First-principles data

* GaAs (gallium arsenide), Mo_i, net spin moment: 1 μB for charge +1, 0 μB for charge 0: DFT-HSE06 (remark: such energies were too low in their lab check) classical (Franck-Condon) emission energy for radiative electron capture at charge +1 0.33 eV, vertical photoionisation energy for electron release from charge state 0 0.66 eV, vertical transition energy for radiative hole capture, initial charge state 0 0.69 eV, vertical excitation energy from the VBM to the defect level, initial charge state +1 1.02 eV
* HfO2 in Pca21, La on Hf's site, net spin 2 μB at charge +1 and 1 μB at charge 0, in a metastable form at charge 0: DD-r2SCAN (remark: the same atoms are lower as another defect; such values missed their lab check) classical (Franck-Condon) emission energy for radiative electron capture at charge +1 4.27 eV, vertical excitation energy from the VBM to the defect level, initial charge state +1 2.60 eV
* rutile (titanium dioxide), H_i, net spin moment: 0 μB for charge +1, 1 μB for charge 0: HISS (remark: depends on the cell's size; the host also self-traps holes; such values missed their lab check) vertical transition energy for radiative hole capture, initial charge state 0 2.22 eV
* m-zirconia, As_O, O site with Zr coordination number 3 and average bond distance 2.09 Å, supercell moment 1 μB for charge +2, 0 μB for charge +1: HISS (remark: it has rearranged away from the named sites; one charge is never the lowest (negative U); such values missed their lab check) classical (Franck-Condon) emission energy for radiative electron capture at charge +2 1.87 eV, vertical photoionisation energy for electron release from charge state +1 4.00 eV
* 4H-silicon carbide, Cl incorporated on the C sublattice complexed with vanadium incorporated on the Si sublattice, on the quasi-cubic site of C and the quasi-cubic site of Si, net spin 2 μB at charge +2 and 3 μB at charge +1: DFT-r2SCAN (remark: the spin is unsure; such energies were too low in their lab check) classical (Franck-Condon) emission energy for radiative electron capture at charge +2 0.53 eV, vertical photoionisation energy for electron release from charge state +1 1.45 eV, vertical transition energy for radiative hole capture, initial charge state +1 1.16 eV, vertical excitation energy from the VBM to the defect level, initial charge state +2 2.07 eV
* sapphire (alumina), Fe_i, total magnetic moment 0 μB for q = +2 and 1 μB for q = +1, metastable configuration at q = +1: HISS (remark: the spin is unsure; a lower electronic state was found; such values missed their lab check) classical (Franck-Condon) emission energy for radiative electron capture at charge +2 2.11 eV, vertical photoionisation energy for electron release from charge state +1 5.55 eV, vertical transition energy for radiative hole capture, initial charge state +1 3.90 eV, vertical excitation energy from the VBM to the defect level, initial charge state +2 7.34 eV
* InGaZnO4 (IGZO) in P2/m, Al_Ga-F_i associate, cation-ordered structure, total magnetic moment 2 μB for q = +1 and 1 μB for q = 0: DD-r2SCAN (remark: the same atoms are lower as another defect; such values missed their lab check) classical (Franck-Condon) emission energy for radiative electron capture at charge +1 1.62 eV, vertical excitation energy from the VBM to the defect level, initial charge state +1 2.46 eV
* tetragonal SrTiO3 in I4/mcm, Ru on Ti's site, net spin 3 μB at charge +1 and 2 μB at charge 0: HISS (remark: depends on the cell's size; may include a distortion of the host itself; such values missed their lab check) classical (Franck-Condon) emission energy for radiative electron capture at charge +1 0.92 eV, vertical photoionisation energy for electron release from charge state 0 2.90 eV, vertical transition energy for radiative hole capture, initial charge state 0 1.16 eV, vertical excitation energy from the VBM to the defect level, initial charge state +1 3.13 eV
* Ge (germanium), In_Ge-Vac_Ge associate, net spin moment: 0 μB for charge -1, 1 μB for charge -2: HISS (remark: it has rearranged away from the named sites; the spin is unsure; such values missed their lab check) classical (Franck-Condon) emission energy for radiative electron capture at charge -1 0.56 eV, vertical photoionisation energy for electron release from charge state -2 0.61 eV, vertical transition energy for radiative hole capture, initial charge state -2 0.45 eV, vertical excitation energy from the VBM to the defect level, initial charge state -1 0.50 eV
* GaN (gallium nitride), Ge_Ga-Li_Ga associate, net spin moment: 2 μB for charge +1, 1 μB for charge 0: HISS (remark: such values missed their lab check) classical (Franck-Condon) emission energy for radiative electron capture at charge +1 2.49 eV, vertical excitation energy from the VBM to the defect level, initial charge state +1 1.57 eV
* diamond cubic Si in Fd-3m, Au on Si's site next to Ge on Si's site, net spin 3 μB at charge 0 and 2 μB at charge -1, in a metastable form at charge -1: DD-r2SCAN (remark: the spin is unsure; the pair isn't bound at some charges; such values missed their lab check) classical (Franck-Condon) emission energy for radiative electron capture at charge 0 0.25 eV, vertical photoionisation energy for electron release from charge state -1 0.54 eV, vertical transition energy for radiative hole capture, initial charge state -1 0.60 eV, vertical excitation energy from the VBM to the defect level, initial charge state 0 0.90 eV
* BN in F-43m, Co on B's site, net spin 2 μB at charge 0 and 3 μB at charge -1: DFT-HSE06 (remark: such energies were too low in their lab check) classical (Franck-Condon) emission energy for radiative electron capture at charge 0 3.11 eV, vertical photoionisation energy for electron release from charge state -1 4.17 eV, vertical transition energy for radiative hole capture, initial charge state -1 1.62 eV, vertical excitation energy from the VBM to the defect level, initial charge state 0 2.68 eV
* AlN (aluminum nitride), Cr_Al, net spin moment: 3 μB for charge 0, 4 μB for charge -1: DFT-HSE06 (remark: such energies were too low in their lab check) classical (Franck-Condon) emission energy for radiative electron capture at charge 0 1.19 eV, vertical photoionisation energy for electron release from charge state -1 2.82 eV, vertical transition energy for radiative hole capture, initial charge state -1 2.78 eV, vertical excitation energy from the VBM to the defect level, initial charge state 0 4.40 eV
* HfZrO4 (HZO) in Pc, Sc_Hf-H_i associate, net spin moment: 0 μB for charge 0, 1 μB for charge -1: DD-r2SCAN (remark: one charge is never the lowest (negative U); the host also self-traps holes; such values missed their lab check) vertical transition energy for radiative hole capture, initial charge state -1 4.61 eV
* beta-gallium oxide in C2/m, Ti_Ga-Vac_O associate, Ga site with 6 O neighbours at a mean 2.00 Å and O site with 3 Ga neighbours at a mean 1.87 Å, magnetic moment 0 μ_B at q = +1 and 1 μ_B at q = 0: DFT-HSE06 (remark: the pair isn't bound at some charges; the host also self-traps holes; such energies were too low in their lab check) vertical transition energy for radiative hole capture, initial charge state 0 2.23 eV
* bixbyite indium oxide, Co_In, 6-fold O-coordinated In site, mean distance 2.18 Å, total magnetic moment 3 μB for q = +1 and 4 μB for q = 0, metastable configuration for q = +1: DFT-HSE06 (remark: such energies were too low in their lab check) classical (Franck-Condon) emission energy for radiative electron capture at charge +1 0.96 eV